compound & space group & theory & result \\
\hline
Ti₃Li₂O₆ & #141 & r2SCAN & ρ 4.13 g/cm3; energy above the convex hull of competing phases 15 meV atom⁻¹; crystal binding energy relative to isolated atoms 6.12 eV per atom; Fermi-level density of states 0.23 per eV per atom \\
TaMg₂Cu₃O₆ (010) & #12 & r2SCAN & ionization energy 3.98 eV \\
Sn₂TiZn₃N₆ & #26 & HSE06 & calculated band gap 2.24 eV \\
BiSn₆Ir₅ (211) & #107 & r2SCAN & surface energy per unit area 1.08 J/m2 \\
CdAgSc (001) & #107 & r2SCAN+rVV10 & surface energy per unit area 1.29 J/m2 \\
HfYb₂O₄ (010) & #55 & r2SCAN & E_vac − E_F 2.66 eV \\
PdHgCs₂F₆ & #225 & r2SCAN & mean linear thermal expansion coefficient at 300 K within the full quasi-harmonic approximation (r2SCAN) 16.0 ppm/K; r²SCAN fraction of the positive part of CTE(300 K) compensated by modes with γ_i < 0 0.00 %; high-temperature limit of αK_T calculated with r²SCAN 2.98 MPa/K \\
Al₄Ga₆O₁₅ & #12 & r2SCAN & ρ 5.07 g/cm3; energy above the convex hull of competing phases 16 meV atom⁻¹; crystal binding energy relative to isolated atoms 5.52 eV per atom \\